SnMn₂F₆(11-20) surface (P-31m), 8.3 Å thick film / DFT-HSE06 / surface formation energy 0.26 J m⁻²
U2Pt2In (P4/mbm), (100) surface, 7.7 Å film / DFT-PBEsol (remark: not the ground state) / N(E) within ~0.2 eV of EF 2.648 states/eV per atom / spin polarisation in the vicinity of the Fermi level 69.06 % / maximum local spin moment 2.210 μB
Cu₃CsO₂ (P-3m1), manganese incorporated on the copper sublattice (Mn_Cu), site fraction 1/18 / DFT-HSE06 / theoretical maximum gap around the Fermi energy 1.712 eV / theoretical energy separation between the highest filled and lowest empty states 1.712 eV / total spin magnetic moment of the cell 4 μB / maximum local spin moment 3.620 μB
AgCoHf₄(110) surface (P4/mmm), 6.7 Å thick film / DFT-PBEsol / theoretical energy band gap 0.00 eV
Ga₆AgLa (P4/mmm) / DFT-r2SCAN / N(E) within ~0.4 eV of EF 0.251 states/eV per atom
Pt₄HfSe₉Te (P3m1), neutral platinum vacancy defect (Vac_Pt) (site 4 of 4), calculated in a cell of 45 atoms / r2SCAN+D3(BJ) / N(E) within ~0.4 eV of EF 0.295 states/eV per atom
Ga₂InZnSr (C2) / DFT-r2SCAN / a-axis lattice constant 6.265 Å / unit cell dimension b 11.34 Å / c lattice constant 4.431 Å / ρ 6.077 g/cm^3 / average nearest-neighbor distance 2.748 Å / average distance d_avg from In to the 4 nearest atoms 2.729 Å
AlGaIn₄Sb₆ (C2) / DFT-HSE06 / N(E) within ~0.4 eV of EF 0.346 states/eV per atom
Mo₅VGe₂ (P-4m2), neutral germanium on the molybdenum site (Ge_Mo) (next to 2 V), calculated in a cell of 32 atoms / DFT-HSE06 / N(E) within ~0.4 eV of EF 0.423 states/eV per atom
VNbO₅ (P-1) / DFT-HSE06 / E_form -2.57 eV per atom
CaBiO2I (Cmcm) / DFT-PBEsol / a-axis lattice constant 5.707 Å / unit cell dimension b 13.06 Å / c lattice constant 5.644 Å / ρ 6.441 g/cm^3 / average nearest-neighbor distance 2.506 Å / average distance d_avg from I to the 22 nearest atoms 3.824 Å
Ni₄Fe (C2/m) / MEAM (force field) / VRH shear modulus G 80.02 GPa / polycrystalline Young's modulus (Hill) 209.4 GPa / Poisson's ratio (Voigt–Reuss–Hill average) 0.308 / longitudinal wave velocity of the polycrystalline aggregate 5.785 km s⁻¹ / isotropic aggregate VS 3.045 km s⁻¹ / Debye temperature from elastic constants 453.3 K
Bi2Te3-type In2Te3 (R-3m), Y substituting for In, 1 in 14 / r2SCAN-L (remark: doubtful: the cells may differ in a second way, such as a distortion that only some of them made, so their differences needn't come from the stated change) / N(E) within ~0.4 eV of EF 0.185 states/eV per atom
SnAu(110) surface (P4/mmm), 4.9 Å thick film / PBEsol+D3(BJ) (remark: doubtful: it includes the strain energy of another functional's geometry) / surface formation energy 0.98 J m⁻²
orthorhombic VBaS₃ / DFT-HSE06 / net spin moment 0.20 μB per atom
WNb₈(110) surface (I4/mmm), 13.8 Å thick film / DFT-r2SCAN / work function Φ 4.57 eV
La2PdGa10 (I4/mmm) / WC (remark: doubtful: it includes the strain energy of another functional's geometry) / E_form -0.54 eV per atom
β-Ti / WC / N(E) within ~0.4 eV of EF 2.297 states/eV per atom
SnCdPb₂Se₄ (P2/m), neutral tin on the cadmium site (Sn_Cd), calculated in a cell of 32 atoms / DFT-r2SCAN / average outward relaxation of the first-neighbor shell around the defect 0.091 Å / maximum atomic displacement in the host lattice 0.101 Å
Ge₆C (C2/m), phosphorus incorporated on the germanium sublattice (P_Ge) (site 5 of 6), site fraction 1/24 / DFT-PBEsol / energy of substitution 0.00 eV
Cd4HgSTe4 (R3m), P substituting for S, 1 in 4 / MS-B86bl / theoretical maximum gap around the Fermi energy 0.360 eV / theoretical energy separation between the highest filled and lowest empty states 0.000 eV
ordered W₀.₆Mo₀.₄SSe (Cm), 2D sheet, 1L / optB88-vdW (remark: doubtful: it includes the strain energy of another functional's geometry) / E_form -0.71 eV per atom
MgCd3S2Se2 (R3m), (11-20) surface, 8.4 Å film / DFT-HSE06 / surface formation energy 0.36 J m⁻²
Sn₆AuCo (R-3), palladium incorporated on the gold sublattice (Pd_Au), site fraction 1/4 / DFT-r2SCAN / energy of substitution -0.26 eV